Calculated properties

SnSb2Se2Te2 (R-3m), Bi substituting for Sn, 1 in 4
functional: LDA
D(E) averaged from about 0.4 eV below to about 0.4 eV above E_F: 0.438 states/eV per atom